First-principles data

Within PBEsol, zirconium germanate [I4<sub>1</sub>/amd] is found to have a bulk modulus B of 205 GPa. When ZrGeO4 (I41/a) is measured, the bulk modulus is 238 GPa.

BaNi<sub>4</sub>O<sub>8</sub> [R-3m] was studied in PBEsol+SOC, where its net magnetization equals 0.15 Bohr magnetons per atom.